Computed values

1. Cu in place of Ni at the NiAl(110) / TaN(0001) (WC-type, Ta-terminated) coincidence interface, one solute atom per 1.51 nm², with TaN strained 1.5% and -0.6% to fit a 13:20 surface-cell match at 16.1° rotation: r2SCAN (remark: this method missed its lab check; an idealized interface, with no sites tried inside the TaN; the host has moments that may be an artifact; the conductor would break within itself first) Rice-Wang embrittlement energy per solute atom, signed negative for embrittlers and positive for cohesion enhancers, solute ending up on the TaN fracture surface 0.41 eV, ΔW_sep/A, solute on the TaN fracture surface 0.04 J/m2
2. silicon dangling bond with back bonds to two oxygen atoms and one silicon atom near the interface of SiO2 with Si0.75Ge0.25(110) strained to match the silicon lattice, 1.4 Å into the amorphous SiO2 from interface 1, total charge 0, reaction: Si• + H2S → Si-SH + H: HSE06 (remark: one path at one site in one model; the bonds that change differ from those named; the released atom ends up bonded, not free; an end point may not be fully relaxed; not checked against measurements) energy of the reaction-path end point relative to the neutral dangling bond and H2S at infinite separation -0.47 eV
3. Zn_Hf near the a-HfO2/a-In3GaZn2O8 interface, a-HfO2 side, 2.0 Å from interface 1, site with 8 O nearest neighbors: TASK (remark: one site in one model; includes a wider rearrangement of the stack; involves a charge at which the stack's own anions bond to each other; not converged with the cell's size; the same calculation in HSE06 missed its lab check) Et − Ev (+2/0), a-In3GaZn2O8 0.07 eV, Et − Ev (0/-2), a-In3GaZn2O8 0.36 eV
4. theta-Al2O3, Mg on the Al site, at the Al site with 6 O neighbors (average distance 1.93 Å), spin moment 2 μB in the +1 charge state and 1 μB in the 0 charge state: HISS (remark: from an extrapolated curve; such values missed their lab check) Franck–Condon shift dFC in charge state +1, from the geometry of charge state 0 1.45 eV, Huang–Rhys S of the final charge state +1 after a vertical transition at the geometry of charge state 0 23
5. CaF2 (space group Fm-3m), Y on Ca's site next to a vacancy of F, in its lowest form at each charge: r2SCAN (remark: the supercell may bias an open shell's anisotropy; not checked against measurements) ∂E^f/∂ε_biax, (001) plane, tensile ε > 0, q = +1, EF = VBM -6 meV/%, rate of change of formation energy with axial tensile strain, stress applied along [110] only, charge +1, electron chemical potential at the valence band maximum -2 meV/%
6. MgO(100) (clean surface), intact adsorbed AlEt3, θ = 0.71 nm⁻²: r²SCAN on r²SCAN+rVV10 geometries adsorbate-induced vacuum level shift relative to the adsorbate-free surface 0.55 eV
7. tantalum silicide TaSi2 (space group No. 180), free-standing wire, 0.58 nm across and running along [10-10],, 15 atoms per unit cell, composition Ta5Si10, T = 300 K, transport along the wire axis: PBEsol + non-self-consistent spin-orbit coupling on rescaled r²SCAN geometries (remark: not checked against measurements; partly reconstructed from the ideal cut) ballistic conductance at -0.2 eV relative to the Fermi level 0.989 G₀, ballistic conductance at -0.1 eV relative to the Fermi level 1.06 G₀, ballistic conductance at +0.1 eV relative to the Fermi level 1.99 G₀, ballistic conductance at +0.2 eV relative to the Fermi level 1.98 G₀
8. amorphous Si3N4 surface with 4.3 F/nm² and 4.3 NH/nm², etch step (*N)2SiF2 + FNO(g) → (*N)SiF3 + *N(NO) (FNO breaking the Si-N back bond; once the site has reacted with 1 HF), Si site with initial bond lengths Si-F 1.58, 1.58 Å and Si-N 1.72, 1.74 Å, breaking the 1.72 Å bond, 1.16 nm² cell: RPBE//r²SCAN+rVV10 (remark: r2SCAN+rVV10 missed its lab check on barriers; a lower path may exist; its edge-sharing tetrahedra may be unusually reactive; one patch of a glass that a learned potential made; one site of one small amorphous model; the surface is metastable, as it has a lower form) reaction barrier measured from the adsorbed initial state 0.98 eV, transition-state energy relative to the separated reactants 0.93 eV
9. amorphous phase of In-Ga-Zn-O with 2:1:3 cation stoichiometry, Ga atom (bonded to 5 O; 3.69 Å from the defect) at interstitial H (charge +1; as a hydroxyl; nearest metals Zn at 2.4 Å, Zn at 2.5 Å, In at 2.5 Å, Ga at 2.7 Å and In at 2.7 Å): r2SCAN (remark: not checked against measurements; a learned potential made the glass; includes a lasting rearrangement of the glass; without the cell's charged background, about 0.2 eV higher per unit of positive charge; with the core hole its sign may differ) initial-state ΔBE(Ga 1s) vs. the Ga mean in the defect-free film -0.06 eV, initial-state contribution to the Ga 1s binding energy shift, referenced to the same atom with no defect present -0.13 eV
10. Ga vacancy near the SiO2 interface on both polar faces of Al0.25Ga0.75N, 5.8 Å into the Al0.25Ga0.75N from interface 1, the metal face, (0001), of Al0.25Ga0.75N against SiO2, at a site bonded to 4 N, Fermi level at the VBM of Al0.25Ga0.75N, against α-Ga: r2SCAN (remark: one site in one model; a broken-symmetry spin state; not checked against measurements) defect formation energy in charge state +1 7.23 eV, defect formation energy in charge state 0 7.37 eV
11. amorphous In-Zn oxide (In:Zn = 1:5), Zn atom (bonded to 3 O; to 4 O without the defect; 3.09 Å from the defect) at interstitial H (charge -1; as H on metal; nearest metals Zn at 1.6 Å, Zn at 1.9 Å, Zn at 2.1 Å, Zn at 3.0 Å and Zn at 3.1 Å): LAK on r²SCAN geometries (remark: such values missed their lab check; a learned potential made the glass; usually not the lowest form at this charge) ⁶⁷Zn C_Q 55.3 MHz
12. gaseous GaMe(SiMe3), name: methyl(trimethylsilyl)gallium: binary-encounter-Bethe (BEB) theory on G0W0 levels//ωB97X-D3(BJ) (remark: not checked against measurements) total electron-impact ionization cross section Q_ion(8 eV) 0.335 Å², total electron-impact ionization cross section Q_ion(10 eV) 0.984 Å², total electron-impact ionization cross section Q_ion(12 eV) 1.95 Å², total electron-impact ionization cross section Q_ion(15 eV) 4.22 Å², total electron-impact ionization cross section Q_ion(20 eV) 9.16 Å², total electron-impact ionization cross section Q_ion(30 eV) 15.6 Å²
13. hafnium boride HfB2 (space group No. 191), interstitial Ag: r2SCAN (remark: not checked against measurements; may not be converged with the cell's size; it pushes an atom of B off its site) dissolution energy of Ag, referenced to bulk Ag 10.81 eV
14. SiCl4 adsorbed on Si-terminated MnP-type RhSi(011) (axes b < a < c) precovered with 10.1 F per nm², surface cell area 1.58 nm²: rev-vdW-DF2 (remark: this method missed its lab check on clean surfaces; the surface itself rearranges; the layer rearranges into a lower form than its reference; the layer has a lower arrangement that the search missed; may include a further rebuilding of the surface) binding energy to the surface (negative if bound) -0.47 eV, change in adsorption energy relative to the clean surface (positive = weaker binding) -0.04 eV
15. a C dangling bond (backed by three Si) near the interface of SiO2 on the polar faces of 4H-SiC (model 3), 0.8 Å into the 4H-SiC from interface 2, the C face, (000-1), of 4H-SiC against SiO2, total charge +1, reaction: C-H + H on an anion → bare C + H2: r2SCAN (remark: one path at one site in one model; the same calculation in HSE06 missed its lab check) initial-state energy relative to the neutral DB, H2 gas and a hole at the 4H-SiC valence-band edge -1.33 eV, ΔETS vs. neutral dangling bond, gas-phase H2 and a hole at the 4H-SiC valence band maximum 0.84 eV
16. clean (010) surface of β-Ga2O3, surface Ga atom (bonded to H and 3 O; level with the adsorbate-free surface's top heavy atom) beside reacted trisilylamine (split into H8NSi3 (on Ga and O) and H (on Ga)), θ = 0.73 nm⁻²: r²SCAN ΔSCF on r²SCAN+rVV10 geometries (remark: its lab check passed, but had no case like this; the surface is metastable, as it has a lower form; other products may be lower) ΔEB(Ga 2p3/2) relative to the substrate line 0.15 eV, initial-state component of the Ga 2p3/2 binding energy shift with respect to the substrate line 0.29 eV, final-state relaxation term in BE(Ga 2p3/2) − BE(substrate Ga 2p3/2) -0.14 eV
17. TiSi2 (space group Fddd), free-standing 3.1 nm thick (111) film, with a the shortest axis and c the longest, 50 atomic layers, both faces Si-terminated and cut 0.28 Å above the next Si layer, 300 K, current along [1-10]: r2SCAN (remark: not checked against measurements; partly reconstructed from the ideal cut) Sharvin conductance per width GSh/W at a Fermi-level offset of -0.2 eV 20.9 G₀/nm, Sharvin conductance per width GSh/W at a Fermi-level offset of -0.1 eV 20.0 G₀/nm, Sharvin conductance per width GSh/W at a Fermi-level offset of +0.1 eV 16.5 G₀/nm, Sharvin conductance per width GSh/W at a Fermi-level offset of +0.2 eV 14.2 G₀/nm
18. SiO2 (space group No. 152), (01-12) cleavage, α-quartz: r2SCAN (remark: this method missed its lab check; a lower magnetic state may have been missed; may depend on the slab's thickness; the slab may have begun to change phase, so it may depend on the thickness; the clean faces are a reconstruction, which may need heat to form; the indices depend on the axes' setting, which may be turned 180° about c from the usual one; leaves out plastic flow and lattice trapping) lowest mode-I Griffith critical stress intensity KG among all crack-front directions 0.51 MPa m^0.5, highest mode-I Griffith critical stress intensity KG among all crack-front directions 0.54 MPa m^0.5
19. HfZrO4 (space group Pc), interstitial O, polar orthorhombic phase, Hf and Zr in alternate (001) planes, charge -2, C1 symmetry, local vibrational mode: the only one: HSE06 at r²SCAN's lattice (remark: its lab check passed, but had no case like this; may lie within the host's longitudinal optical band) harmonic vibrational frequency 807 1/cm
20. polar orthorhombic (Pca21) ZrO2 with Sr on 6.25% of the cation sites and compensating vacancies on 3.12% of the O sites, coherent with the (111) plane of the polar phase at +2% biaxial strain, in its own most stable orientation, one SQS supercell (Zr30Sr2O62): HSE06 on r²SCAN+rVV10 geometries (remark: not checked against measurements; the best-oriented polar phase is strongly distorted) theoretical Eg (counting any defect levels) 5.3 eV
21. OH/H-terminated GaAs(110) (one OH on each surface Ga, one H on each surface As), band of the rock of CH3 bonded to Si (mixed with the antisymmetric Si-C stretch of CH3 bonded to Si; the 2nd highest in wavenumber of 3 such; 2 modes per cell) at the reacting site after the step O-H* + SiMe3(NMe2) → O-SiMe3* + HNMe2, cell area 1.4 nm²: PBEsol (remark: the product may have lower forms) intensity-weighted average harmonic wavenumber 727 1/cm
22. rhombohedral perovskite LaAlO3, Sr on the La site neighboring interstitial H, most stable geometry for each charge state: HSE06 (remark: rough, as the host's stress is far from linear; depends on the cell's size; not checked against measurements) pressure coefficient of the (+1/0) charge transition level with respect to the valence band edge -8 meV/GPa, ∂(E_CBM − ε(+1/0))/∂P -1 meV/GPa
23. step SiH3Cl* → SiH3* + Cl* on F-precovered CsCl-type RuSi(110) (Ru/Si termination, 12.3 F nm⁻²), surface cell area 0.97 nm²: RPBE//rev-vdW-DF2 (remark: the layer has a lower arrangement that the search missed; the barrier may be far too high, as the path may not begin at the reactant's lowest pose; the surface itself rearranges; counts from the reactant's rearranged layer; the top may be too high, as its layer is in a higher form than the reactant's; may include a further rebuilding of the surface; only an estimate, as no saddle converged; it binds differently on the clean surface) transition-state destabilisation relative to the clean surface, both energies referenced to the gas (positive = less stable) 2.40 eV
24. gallium aluminum phosphide Ga3AlP4 (space group No. 215), In on the Al site, alloy with an ordered atomic arrangement: DD-RSH-CAM only stable charge state q 0.00 e
25. hydroxylated hexagonal La2O3(0001) surface with 10.0 OH/nm², band of the O-H stretch of weakly hydrogen-bonded OH bonded to two La (mixed with the O-H stretch of OH bonded to three La; one mode per cell), cell area 1.2 nm²: PBEsol (remark: not checked against measurements; one of several forms of this termination; rough, from few k-points) IIR per cell (in-plane, x + y) 8.2 km/mol
26. chlorine diffusion along the Σ11 (113)[1-10] symmetric tilt grain boundary in face-centered cubic iridium: PBEsol (remark: the same calculation in r2SCAN missed its lab check) Em(Cl_Ir–V_Ir) along [1-10] 2.36 eV, Em(Cl_Ir–V_Ir) along [33-2] 3.38 eV
27. HCl-covered Cu2O(111) (7.3 HCl/nm², initially bare), 1.24 nm² surface cell: r²SCAN+rVV10 (remark: a rebuilt layer, which a real surface needn't reach) back bonds broken per computational cell 21
28. amorphous phase of In-Ga-Zn-O with 5:1:3 cation stoichiometry, Ga atom (neighbours O at 1.81, 1.82 and 1.85 Å; H at 1.65 Å; nearest metal Zn at 3.07 Å; 1.65 Å from the defect) at an O vacancy holding one H (charge +1; as H on metal; the missing O was bonded to 1 In, 1 Ga and 1 Zn; nearest metals Ga at 1.7 Å, Zn at 1.8 Å, In at 2.3 Å, Zn at 3.4 Å and In at 3.5 Å): HSE06 on r²SCAN geometries (remark: such values missed their lab check; a learned potential made the glass) ⁷¹Ga quadrupole coupling constant (C_Q) 15.4 MHz, quadrupolar asymmetry parameter ηQ 0.84
29. regular Ge-Ge bond near the nitrided GeO2/Ge(001) interface, 1.1 Å into the Ge from interface 2, at a site bonded to 3 Ge + 1 N, Fermi level at the VBM of Ge: HISS (remark: one site in one model; its rebonding leaves an atom further out short of a bond; not checked against measurements) formation energy of the +1 charge state from the as-built neutral site 1.26 eV
30. Bi-doped Si3Ge (P-4m2, 1.04% of Si sites substituted, 3.8×10²⁰ cm⁻³), chemically ordered alloy, neutral supercell dopants, site coordinated by 2 Si + 2 Ge, host r2SCAN lattice constants, mm2 site symmetry, SOC neglected: r2SCAN (remark: the same calculation in HSE06 missed its lab check; another form is close in energy, and other methods may prefer it; the sampled k-points may miss some valleys) Drude effective mass of the pure host with as many conduction electrons on a homogeneous positive background 0.432 m₀, unscreened ωp of the jellium-compensated pristine host at equal electron concentration 1.10 eV
31. vacant O site in amorphous In–W oxide (In:W = 5:1), avg. of 5 O sites, NN = 3 In: HSE06 (remark: a learned potential made the glass; not checked against measurements; the RPA puts such levels lower in energy; single trapped electrons weren't searched, and may be lower in hybrids; leaves out sites that trap nothing; at some sites another trap is over 1 eV lower) E_CBM − ε(+2/0), with any energy-lowering hop made in each charge state 0.07 eV, +2/0 thermodynamic charge-state transition level below the conduction band minimum, one site for both charges 0.60 eV
32. bulk InP (F-43m) in which Ca substitutes for 6.25% of the In (N_Ca = 1.2×10²¹ cm⁻³), periodic dopant array, charge state q = 0, cell fixed to the undoped r2SCAN+rVV10 lattice, no SOC: TASK on r²SCAN geometries (remark: not checked against measurements) penetration of the Fermi level into the valence band of the impurity-free host with as many holes in a uniform negative background 0.283 eV